Simulation summary

intermetallic Ti2CrRh [No. 225] was studied in r2SCAN meta-GGA, where its K_0 equals 158 GPa.

Within r2SCAN meta-GGA, beta-magnesium molybdate [No. 12] is found to have a modulus of rigidity of 34 GPa and a Young's modulus of 92 GPa.